Calculated properties

[PBE+D3(BJ)] WSTe (No. 6): E − E(R3m order, 40% unlike pairs) = -38.33 meV per atom
[SevenNet-l3i5 (machine-learned potential)] Mg2CdZn2O5 (No. 160), R3m chemical order, 20% hetero-pairs: E − E(R3m order, 40% unlike pairs) = -1.580 meV per atom